DFT results

Calculations on Ba2AgZn4In3 (P-4m2) with DFT-r2SCAN yield a L* value of 82, a CIE a* of 0.00, a b* of 6 and a CIELAB chroma C* of 6.

With DFT-r2SCAN, we obtain for Mg8PtGa2 (C2/m) a L* value of 88, a CIE a* of -1, a b* of -1 and a CIELAB chroma C* of 1.

With DFT-r2SCAN, we obtain for Ca2PdPtSn4 (Amm2) a L* value of 77, a CIE a* of -2, a b* of 0.00 and a CIELAB chroma C* of 2.

Calculations on HfCrIr2 (P4/mmm) with DFT-r2SCAN yield a L* value of 77, a CIE a* of 3, a b* of 2 and a CIELAB chroma C* of 4.

Calculations on ScMgIr2 (P4/mmm) with DFT-r2SCAN yield a L* value of 79, a CIE a* of 0.00, a b* of 9 and a CIELAB chroma C* of 9.

With r2SCAN+rVV10, we obtain for Y5Ni2Te2 (Cmcm) a L* value of 69, a CIE a* of 2, a b* of 4 and a CIELAB chroma C* of 4.

With DFT-r2SCAN, we obtain for Ni2Pd2Zn3 (R-3m) a L* value of 80, a CIE a* of 2, a b* of 6 and a CIELAB chroma C* of 6.

Calculations on Sc4CuAu2Ga (R-3m) with DFT-r2SCAN yield a L* value of 69, a CIE a* of 0.00, a b* of -2 and a CIELAB chroma C* of 2.